Calculated properties

compound	system	method	remark	initial-state As 3d core-level shift ΔEB with respect to the perfect crystal for the atom at 1.4 Å from the defect centre [eV]	initial-state As 3d core-level binding-energy shift relative to the perfect crystal, averaged over 2 atoms 3.1 Å from the defect center [eV]	initial-state As 3d core-level binding-energy shift relative to the perfect crystal, averaged over 2 atoms 3.3 Å from the defect center [eV]	initial-state As 3d core-level shift ΔEB with respect to the perfect crystal for the atom at 4.2 Å from the defect centre [eV]	initial-state As 3d core-level shift ΔEB with respect to the perfect crystal for the atom at 4.3 Å from the defect centre [eV]
ZB GaAs	silicon–magnesium complex (Si_{Ga}–Mg_{Ga}), charge 0	DFT-r2SCAN	such values missed their lab check; one k-point can split like atoms by about 0.3 eV	-0.11	0.37	-0.55	0.37	-0.57